HSE06 ΔSCF gives an O atom (bonded to 1 Si at 1.64 Å and 2 Al at 1.75 to 1.94 Å; 1.3 Å into the amorphous Al2SiO5 from the interface at the N face (000-1) of GaN) in a stack of Al2SiO5 on (0001) GaN (remark: atoms' shifts narrowly missed their lab check; one small model of the interface) a core-level shift (CLS) of O 1s from its mean binding energy at interior sites of the amorphous Al2SiO5 of 0.13 eV. PBEsol gives the band of the Ge-B stretch of BH2 bonded to two Ge (mixed with the skeletal bend at Ge bonded to B, Ge and two Si; the lower in wavenumber of 2 such; one mode per cell) at the reacting site after the step BH3(g) → BH2* + H* (at the two atoms of one dimer (bare Ge and bare Ge)) on clean 2×1-reconstructed Si(001) surface (2.4 nm² cell) (remark: the product may have lower forms) a harmonic vibrational wavenumber ν̃ of 367 cm^-1. ωB97M-V/SMD//B3LYP-D4 gives the transition state in the aqueous cleavage of the Ge-H bond of GeH(GeH3)2-H (a cluster model of germanium) by water (4 further explicit waters, in pure water, direct path with no adduct; at this point: Ge-O forms, Ge-H breaks and 5 H transfers) a bond order (Wiberg) of the Ge–H linkage to the departing fragment of 0.52, a central Ge atomic charge (IAO) of 0.36 e, a partial charge on the leaving hydrogen from intrinsic atomic orbital analysis of -0.28 e and a Wiberg bond order (WBO) of the forming germanium–oxygen bond of 0.36. HSE06 on r2SCAN geometries gives an In atom (bonded to 5 O; 3.15 Å from the defect) at interstitial H (charge -1; as H on metal; nearest metals Zn at 1.7 Å, In at 1.7 Å, Zn at 2.5 Å, In at 3.1 Å and In at 3.3 Å) in amorphous multicomponent oxide with In, Ga and Zn cations in a mole ratio of 5:1:3 (remark: such values missed their lab check, which had only other elements; a learned potential made the glass; usually not the lowest form at this charge) a QCC C_Q for In-115 of -222 MHz.